First-principles data

formula  system  theory  remark  relative electronic energy of intermediate 4 (adduct, separated reactants = 0) [kJ/mol]
acid attack by aqueous H3O⁺ on the silicon nitride model cluster Si(NHSiH3)2(NH2)-NHSiH3 with hydrolysis of its Si–N bond  microsolvated by 3 extra waters, 1 mol/L etchant, associative route  ωB97M-V/SMD//B3LYP-D4  this method missed its lab check  -111.5